First-principles data

## LaYO3 [P21/m]
mBJ results
remark: doubtful
directionally averaged hole effective mass (harmonic mean): 5.259 m_e

## HfS2, two-dimensional crystal, +2.25% biaxial strain in its plane
MS2 results
calculated Eg^dir: 2.359 eV

## MnAg [Pm-3m, #221]
SevenNet-0 (machine-learned potential) results
remark: not the ground state
incompressibility: 118 GPa

## La2YAl3O9 [Cmmm, #65], +3.6% biaxial strain in the (001) plane, other dimensions held
DFT-PBE results
energy difference ΔE with respect to the unstrained lattice: 35.25 meV per atom
average in-plane stress (σxx + σyy)/2 (tensile > 0): 13.63 GPa

## BiSbS3, two-dimensional crystal
DFT-PBE results
unit cell dimension a: 3.881 Å
cell parameter along the b axis: 14.69 Å
average nearest-neighbor distance: 2.549 Å
thickness d from the bottommost to the topmost atom: 6.598 Å

## Na5NiSN2 [P4/mmm, #123]
DFT-r2SCAN results
magnetic moment: 0.11 μB/atom

## ZnSiN2 [P3m1], +1% uniaxial strain along [0001]
HSE06@PBE results
calculated bandgap energy: 2.19 eV

## HfGeO4 [P-4m2]
DFT-r2SCAN results
conduction-band effective mass: 0.29 m_e